Simulation summary

HSE06 gives SnSrK₂Br₆ (#146) a calculated maximum gap around the Fermi energy of 4.169 eV and a calculated occupied-unoccupied gap of 4.169 eV.
N12-SX gives a neutral Hg-on-Zn antisite (site 1 of 2) in MgHg2Zn2Te5 (Cm) (30-atom cell) a calculated maximum gap around the Fermi energy of 0.930 eV and a calculated occupied-unoccupied gap of 0.930 eV.
BLYP gives a gallium substitutional on zinc (site 3 of 3) in Zn₃HgMg₂S₆ (#8) (1 out of 9) a calculated maximum gap around the Fermi energy of 1.590 eV and a calculated occupied-unoccupied gap of 0.000 eV.
HSE06 predicts that Au₃ScO₆ (#2) (remark: doubtful) has a calculated maximum gap around the Fermi energy of 2.554 eV and a calculated occupied-unoccupied gap of 2.554 eV.
HSE06 predicts that an ultrathin sheet of WSSe has a calculated maximum gap around the Fermi energy of 2.103 eV and a calculated occupied-unoccupied gap of 2.103 eV.
DD-r2SCANH predicts that Cu substituting for Mg in MgCdZn2Se4 (I-42m) (1 in 5) has a calculated maximum gap around the Fermi energy of 1.645 eV, a calculated occupied-unoccupied gap of 0.788 eV, a net μ_spin per cell of 1 Bohr magnetons and a max. atomic spin moment ms of 0.425 Bohr magnetons.
M06-HF predicts that Zn₆Hg₂S₅Se₃ (#156) has a calculated maximum gap around the Fermi energy of 5.935 eV and a calculated occupied-unoccupied gap of 5.935 eV.
mTASK gives MgCaRb₂Sb₂ (#115) a calculated maximum gap around the Fermi energy of 3.317 eV and a calculated occupied-unoccupied gap of 3.317 eV.